At the r²SCAN+rVV10 level, Te$_{40}$Ge$_{33}$Se$_{27}$ glass (remark: a learned potential made the glass) shows a constant-volume specific heat (harmonic approximation, 100 K) of 0.192 J/(g K), a constant-volume specific heat (harmonic approximation, 150 K) of 0.223 J/(g K), a constant-volume specific heat (harmonic approximation, 200 K) of 0.237 J/(g K), a constant-volume specific heat (harmonic approximation, 250 K) of 0.244 J/(g K), a constant-volume specific heat (harmonic approximation, 300 K) of 0.248 J/(g K) and a constant-volume specific heat (harmonic approximation, 400 K) of 0.253 J/(g K).